[r²SCAN with semicore states] amorphous In-Ga-Zn-O (In:Ga:Zn = 4:2:3), O atom (bonded to 3 In and 1 Zn at 1.94 to 2.28 Å), defect-free, melt-quenched sample 2 (remark: such values missed their lab check; a learned potential made the glass): quadrupole coupling C_Q of ¹⁷O = -1.94 MHz
[LAK on r²SCAN geometries] amorphous InGaZnO4 (cooled at 270 K/ps), O atom (bonded to 2 In and 2 Zn at 1.90 to 2.38 Å), defect-free, quenched sample 1 (remark: such values missed their lab check; a learned potential made the glass): quadrupole coupling C_Q of ¹⁷O = 3.06 MHz
[HSE06 on r²SCAN geometries] a-InZnO (In:Zn = 2:1), O atom (bonded to 3 In and 1 Zn; 3.62 Å from the defect) at an O vacancy holding one H (charge -1; as H on metal; the missing O was bonded to 3 In; nearest metals In at 1.5 Å, In at 2.1 Å, In at 2.4 Å, Zn at 2.4 Å and In at 3.6 Å) (remark: such values missed their lab check; a learned potential made the glass; it may ionize in a larger cell; metals trap two of the electrons, and in HSE06 such forms are almost never as stable as charge +1; includes a lasting rearrangement of the glass): quadrupole coupling C_Q of ¹⁷O = 3.04 MHz
[LAK on r²SCAN geometries] amorphous In-Ga-Zn-O (In:Ga:Zn = 2:1:1), O atom (bonded to 1 In, 1 Ga and 1 Zn; to 2 In, 1 Ga and 1 Zn without the defect; 3.12 Å from the defect) at interstitial H (charge -1; as a hydroxyl; nearest metals Ga at 2.4 Å, Ga at 2.7 Å, In at 2.7 Å, Ga at 2.8 Å and Ga at 3.1 Å) (remark: such values missed their lab check; a learned potential made the glass; the structure isn't a minimum in HSE06; it may ionize in a larger cell; metals trap two of the electrons, and in HSE06 such forms are almost never as stable as charge +1; the sign means little, as η is near 1): quadrupole coupling C_Q of ¹⁷O = 3.76 MHz
[HSE06 on r²SCAN geometries] a-InZnO (In:Zn = 1:2), O atom (bonded to 3 Zn; to 1 In and 3 Zn without the defect; 2.94 Å from the defect) at an O vacancy holding one H (charge +1; as H on metal; the missing O was bonded to 1 In and 2 Zn; nearest metals Zn at 1.9 Å, In at 2.0 Å, Zn at 2.0 Å, In at 3.2 Å and Zn at 3.3 Å) (remark: such values missed their lab check; a learned potential made the glass): quadrupole coupling C_Q of ¹⁷O = 3.55 MHz
[HSE06 on r²SCAN geometries] amorphous In-Ga-Zn-O (In:Ga:Zn = 1:1:2), O atom (bonded to 3 In and 1 Zn; 2.07 Å from the defect) at an O vacancy holding one H (charge +1; as H on metal; the missing O was bonded to 3 In and 1 Zn; nearest metals Zn at 1.9 Å, In at 2.2 Å, In at 2.3 Å, In at 2.7 Å and Zn at 3.6 Å) (remark: such values missed their lab check; a learned potential made the glass; includes a lasting rearrangement of the glass): quadrupole coupling C_Q of ¹⁷O = 2.92 MHz
[HSE06 on r²SCAN geometries] amorphous In-Ga-Zn-O (In:Ga:Zn = 5:1:3), O atom (of a hydroxyl; neighbours Zn at 1.96 Å (which has 4 O), In at 2.10 Å (5 O); H at 0.975 Å; 0.97 Å from the defect) at interstitial H (charge -1; as a hydroxyl; nearest metals Zn at 2.4 Å, Zn at 2.5 Å, In at 2.5 Å, In at 2.9 Å and In at 3.3 Å) (remark: such values missed their lab check; a learned potential made the glass; it may ionize in a larger cell; metals trap two of the electrons, and in HSE06 such forms are almost never as stable as charge +1; includes a lasting rearrangement of the glass): quadrupole coupling C_Q of ¹⁷O = -6.46 MHz, field-gradient asymmetry η = 0.59
[DFT-r2SCAN] a-InZnO (In:Zn = 1:3), O atom (bonded to 4 Zn at 1.94 to 2.01 Å), defect-free, melt-quenched sample 3 (remark: such values missed their lab check; a learned potential made the glass): quadrupole coupling C_Q of ¹⁷O = 1.78 MHz, field-gradient asymmetry η = 0.49
[DFT-r2SCAN] a-InGaO (In:Ga = 2:1), O atom (bonded to 2 In and 1 Ga; 3.79 Å from the defect) at interstitial H (charge -1; as a hydroxyl; nearest metals Ga at 2.4 Å, In at 2.7 Å, In at 2.8 Å, In at 2.8 Å and In at 3.2 Å) (remark: such values missed their lab check; a learned potential made the glass; it may ionize in a larger cell; metals trap two of the electrons, and in HSE06 such forms are almost never as stable as charge +1): quadrupole coupling C_Q of ¹⁷O = 5.16 MHz, field-gradient asymmetry η = 0.45
[DFT-r2SCAN] amorphous In-Ga-Zn-O (In:Ga:Zn = 3:1:1), O atom (bonded to 2 In and 2 Ga; 3.72 Å from the defect) at an O vacancy holding two H (charge +2; as one H on metal and a hydroxyl; the missing O was bonded to 3 In; nearest metals In at 1.8 Å, In at 2.5 Å, In at 2.7 Å, Zn at 3.3 Å and In at 3.5 Å) (remark: such values missed their lab check; a learned potential made the glass): quadrupole coupling C_Q of ¹⁷O = -2.48 MHz, field-gradient asymmetry η = 0.62
[DFT-r2SCAN] a-GaZnO (Ga:Zn = 5:1), O atom (bonded to 2 Ga at 1.77 to 1.79 Å), defect-free, melt-quenched sample 1 (remark: such values missed their lab check; a learned potential made the glass): quadrupole coupling C_Q of ¹⁷O = 5.57 MHz, field-gradient asymmetry η = 0.55
[DFT-r2SCAN] amorphous In-Ga-Zn-O (In:Ga:Zn = 1:2:1), O atom (neighbours Zn at 1.87 Å (which has 3 O), Ga at 1.88 Å (5 O), Zn at 2.09 Å (4 O), In at 2.36 Å (6 O); 2.41 Å from the defect) at an O vacancy (charge +2; the missing O was bonded to 1 Ga and 3 Zn; nearest metals Zn at 2.2 Å, Zn at 2.4 Å, Ga at 2.7 Å, Zn at 2.9 Å and In at 3.5 Å) (remark: such values missed their lab check; a learned potential made the glass; the sign means little, as η is near 1): quadrupole coupling C_Q of ¹⁷O = -3.25 MHz, field-gradient asymmetry η = 0.88